| compound | case | theory | remark | net Al atom uptake per ALD cycle at 400 °C [atoms/nm²] | net Ru atom uptake per ALD cycle at 400 °C [atoms/nm²] |
|---|---|---|---|---|---|
| thermal atomic layer deposition of RuAl from RuO$_4$, followed by Al(CH$_3$)$_2$Cl and then H$_2$, on the Al-terminated RuAl(100) surface | doses: 10 Pa for 2 s then 100 Pa for 10 s then 100 Pa for 10 s, with 5 s purges | a mean-field microkinetic model on r²SCAN+rVV10//rev-vdW-DF2 (worse than guessing on published processes) | this model missed its lab check; saturation is unsure, as dense layers rebuild the surface; no growth of RuAl, with solid Al2O3 favoured; that may be false, as this functional puts deposition too far uphill; the co-reactant alone keeps depositing its own metal; not yet steady | 0.00 | 0.016 |